Ca2NiSn2 (space group C2/m), neutral Ni-on-Sn antisite (9-fold site), 30-atom cell / MS0 / density of states within about 0.4 eV of the Fermi level 0.540 states/eV per atom
PdGa4Al (space group I4/mcm, tetragonal) / TM (remark: doubtful) / density of states within about 0.4 eV of the Fermi level 0.261 states/eV per atom